Calculations on Ca2Pt3Ga4Sn (space group P-4m2) with DFT-r2SCAN yield a nearest neighbours (Pt–Ga) of 2.45 Å, a nearest neighbours (Ga–Sn) of 2.69 Å and a nearest neighbours (Ca–Ga) of 3.22 Å.
Calculations on monoclinic Hf2Ni2Cu3 (space group C2/m) with DFT-r2SCAN yield a nearest neighbours (Ni–Cu) of 2.39 Å and a nearest neighbours (Hf–Ni) of 2.59 Å.
With DFT-r2SCAN, we obtain for rhombohedral AcSc(BO3)2 (space group R-3) a nearest neighbours (B–O) of 1.37 Å, a nearest neighbours (Sc–O) of 2.10 Å and a nearest neighbours (Ac–O) of 2.57 Å.
With DFT-r2SCAN, we obtain for monoclinic Na3Ce2HfS6 (space group C2/m) a nearest neighbours (Hf–S) of 2.60 Å, a nearest neighbours (Na–S) of 2.84 Å and a nearest neighbours (Ce–S) of 2.85 Å.